1. Ni2ZrSnO6 (space group R3): HSE06 optical permittivity ε$_{opt}$ 4.33, optical refractive index 2.08, n$_{max}$ − n$_{min}$ 0.027, sub-bandgap reflectance 0.123, high-frequency polarizability α$_∞$ 14.1 Å³ per formula unit
2. FeGa2F9 (space group P-3m1): r²SCAN+U and HSE06 optical permittivity ε$_{opt}$ 2.12, ε$_{ionic}$ 4.41, optical refractive index 1.46, n$_{max}$ − n$_{min}$ 0.002, sub-bandgap reflectance 0.035, high-frequency polarizability α$_∞$ 10.7 Å³ per formula unit
3. 21H-carborundum (space group P3m1): r2SCAN optical permittivity ε$_{opt}$ 6.60, ε$_{ionic}$ 3.31, optical refractive index 2.57, n$_{max}$ − n$_{min}$ 0.033, sub-bandgap reflectance 0.193, high-frequency polarizability α$_∞$ 3.21 Å³ per formula unit; vs observed: SiC (moissanite, P63mc): size of the birefringence 0.043 (synthetic); SiC (phase not stated): electronic permittivity 6.5, refractive index 2.68 (average index)
4. Ga2 N4 Sr3 (space group Pnna): HSE06 optical permittivity ε$_{opt}$ 5.22, optical refractive index 2.28, n$_{max}$ − n$_{min}$ 0.120, sub-bandgap reflectance 0.153, high-frequency polarizability α$_∞$ 20.3 Å³ per formula unit
5. SiAsS (space group P-1): HSE06 optical permittivity ε$_{opt}$ 6.46, optical refractive index 2.54, n$_{max}$ − n$_{min}$ 0.580, sub-bandgap reflectance 0.189, high-frequency polarizability α$_∞$ 10.7 Å³ per formula unit
6. O11 Pb9 Ti1 (space group P4): r²SCAN and r²SCAN+rVV10 optical permittivity ε$_{opt}$ 6.16, ε$_{ionic}$ 15.8, optical refractive index 2.48, n$_{max}$ − n$_{min}$ 0.215, sub-bandgap reflectance 0.181, high-frequency polarizability α$_∞$ 57.5 Å³ per formula unit
7. K2LaCl5 (space group Pnma): HSE06 optical permittivity ε$_{opt}$ 2.83, optical refractive index 1.68, n$_{max}$ − n$_{min}$ 0.023, sub-bandgap reflectance 0.065, high-frequency polarizability α$_∞$ 19.8 Å³ per formula unit
8. Gd5 O12 V2 (space group C2): HSE06 optical permittivity ε$_{opt}$ 4.35, optical refractive index 2.09, n$_{max}$ − n$_{min}$ 0.167, sub-bandgap reflectance 0.124, high-frequency polarizability α$_∞$ 31.8 Å³ per formula unit